Relaxed structures from a DFT study of the gas-phase protolysis MoCl4 + PH3 → Mo(PH2)Cl3 + HCl

They can include metastable forms and fragments. Learned potentials proposed many of the starting structures.

A free molecule (3 Cl, 2 H, 1 Mo and 1 P atoms, triplet), relaxed in ωB97X-D3(BJ):
7
pbc="F F F"
Mo -0.338 0.544 0.64
Cl 1.726 1.094 1.261
Cl -1.49 2.161 -0.371
Cl -1.443 -0.762 2.066
P -0.125 -0.988 -1.177
H 0.826 -1.827 -0.534
H 0.843 -0.223 -1.885

A free molecule (3 Cl, 2 H, 1 Mo and 1 P atoms, singlet), relaxed in ωB97X-D3(BJ):
7
pbc="F F F"
Mo -0.85 0.295 0.035
Cl -0.968 2.194 -1.121
Cl -2.157 -1.33 -0.744
Cl -0.724 0.49 2.243
P 1.259 -0.5 -0.692
H 2.062 0.418 0.038
H 1.378 -1.567 0.24

The reactants' complex (4 Cl, 3 H, 1 Mo and 1 P atoms, triplet), relaxed in ωB97X-D3(BJ):
9
pbc="F F F"
Mo -0.058 -0.554 -1.045
Cl 2.176 -0.252 -0.972
Cl -0.956 -2.191 0.221
Cl -0.157 -1.627 -3.061
Cl -1.356 1.212 -1.574
P 0.063 0.629 1.184
H -1.147 0.834 1.87
H 0.598 1.93 1.19
H 0.838 0.019 2.188
